First-principles data

1. BaSrCu2Se2F2 (P4mm): HSE06 hybrid DFT high-frequency relative permittivity 5.02, refractive index n 2.24, linear birefringence 0.337, sub-bandgap reflectance 0.147, clamped-ion polarisability 21.1 Å³ per formula unit
2. TlSmMo2O8 (P4/nnc): r2SCAN meta-GGA high-frequency relative permittivity 4.02, lattice contribution to the permittivity ε_latt 10.4, refractive index n 2.00, linear birefringence 0.016, sub-bandgap reflectance 0.112, clamped-ion polarisability 22.2 Å³ per formula unit
3. W2MoTe2Se4 (P3m1): r2SCAN and r2SCAN+rVV10 high-frequency relative permittivity 12.7, lattice contribution to the permittivity ε_latt 0.49, refractive index n 3.56, linear birefringence 1.558, sub-bandgap reflectance 0.315, clamped-ion polarisability 39.1 Å³ per formula unit
4. AuYBaTe3 (Cmcm): r2SCAN and r2SCAN+rVV10 (remark: has imaginary modes) high-frequency relative permittivity 8.84, refractive index n 2.97, linear birefringence 0.210, sub-bandgap reflectance 0.247, clamped-ion polarisability 32.7 Å³ per formula unit, wavenumber of the highest-lying longitudinal polar phonon 180 1/cm